Simulation summary

With DFT-r2SCAN, we obtain for a dilute Si dopant in four-layer hexagonal barium ruthenate (remark: it replaces Ru; with a chemical potential of -1.73 eV for the replaced atom) a heat of solution from its element of -6.19 eV.
With DFT-r2SCAN, we obtain for the (0001) surface of Fe5Ge (P-3m1) (ending in half a plane of Ge over Fe) a surface energy of 1.95 J/m².
With r2SCAN+rVV10, we obtain for the (110) surface of Tl2CdGeTe4 (I-42m) (ending in half a plane of Tl over Te) a calculated gap at face of 0.46 eV.
Calculations on O(i) in copper(III) oxide (Cu2O3) (Fdd2, No. 43) with DFT-HSE06 (remark: further charges may be stable) yield a transition level above valence band (+1/0) of 0.28 eV and a transition level below conduction band (+1/0) of 1.27 eV.